{"formula": "MgRh2Sn2", "sg": "P-3m1", "xc": "DFT (r2SCAN)", "cell volume per atom [A^3/atom]": 19}
{"formula": "tetragonal Nb3Ni17Sb2Ta2Tl", "sg": "P4/mmm, No. 123", "xc": "DFT (r2SCAN)", "cell volume per atom [A^3/atom]": 14}